Calculated properties

Y-Rh-Au compound Y5RhAu4 in #123, (110) face, slab thickness = 7.5 Å by DFT-LDA -> N(E) within ~0.2 eV of E_F 0.748 states/eV per atom
Pb2AsI in #160, neutral interstitial As, 28-atom supercell, referenced to the pure elements by r²SCAN+SOC (remark: doubtful: it includes the strain energy of another functional's geometry) -> E_f 1.29 eV
HfTeH2 in #160, neutral H monovacancy (site 2 of 2), supercell of 64 atoms by DFT (r2SCAN) -> mean radial displacement of the defect's first coordination shell (positive outward) -0.074 Å, largest displacement of a host atom 0.240 Å
NbMo3S4Se4 in P-6m2, neutral S-on-Se antisite (next to 3 Mo), 36-atom cell by r²SCAN+D3(BJ) -> mean radial displacement of the defect's first coordination shell (positive outward) -0.038 Å, largest displacement of a host atom 0.038 Å